DFT results

| Crystal | Space group | Case | Theory | Remark | Result |
|---|---|---|---|---|---|
| Hf3IrAu2Al3 | P31m | neutral Au vacancy, 27-atom cell | vdW-DF3-opt2 | - | density of states within about 0.4 eV of the Fermi level 0.588 states/eV per atom |
| MgCr5Te3Se5 | Cm | - | SevenNet-0 (machine-learned potential) | doubtful: the cell and its end members may not have kept one structure | energy of mixing from MgCr5Te8 and MgCr5Se8 in the F-43m structure 11.81 meV/atom |
| Mg4Pd5Au | P4/mmm | (110) surface, 6.8 Å film | r2SCAN+rVV10 | - | density of states within about 0.2 eV of the Fermi level 0.304 states/eV per atom |
| Ga3Al2As2Sb3 | I-4m2 | (100) surface, 4.2 Å film | r2SCAN | doubtful: the cells may differ in a second way, such as a distortion that only some of them made, so their differences needn't come from the stated change | calculated smallest direct gap 1.192 eV |
| Cs2Te3 | Immm | neutral Cs interstitial, 35-atom cell, Cs-rich | HSE06 | doubtful: it includes the strain energy of another functional's geometry | defect formation energy 0.6 eV |
| In3GaSe4 | Pm-3m | - | MACE-MPA-0 (machine-learned potential) | - | volume 25 Å³ per atom |
| Cu6SnO8 | Fm-3m | - | PBEsol+D3(BJ) | - | density of states within about 0.4 eV of the Fermi level 0.439 states/eV per atom |
| ScNi4Zn | F-43m | neutral Zn-on-Ni antisite, vs. pure elements, 24 atoms/cell | LDA | doubtful: it includes the strain energy of another functional's geometry | defect formation energy -0.1 eV |